{"formula": "sapphire (Al2O3)", "case": "La_Al–La_Al complex, charge +1, spin 1/2, about C1 symmetry, nucleus: La with 10 O at 2.11 to 3.05 Å, part of the defect, 2.64 Å from the atom with the most spin", "xc": "HSE06", "remark": "the isotropic part lacks core polarization", "¹³⁹La A-tensor principal component (smallest in magnitude) [MHz]": -18.5, "middle eigenvalue of the ¹³⁹La hyperfine interaction tensor (ordered by absolute value) [MHz]": -32.4, "eigenvalue of the ¹³⁹La hyperfine interaction tensor with the largest absolute value [MHz]": -34.4}